When a freestanding (0001)-oriented α-Al2O3 (corundum structure, R-3c) film 8 cation layers thick (indexed on a 4.8 × 4.8 × 13.0 Å cell, with 2 H2O taken up on each face per 20 Å² cell) is calculated with r²SCAN+rVV10 (remark: not checked against measurements), the 0 K formation energy E_f relative to bulk corundum (R-3c) and H2O(g) is -35.9 meV per cation.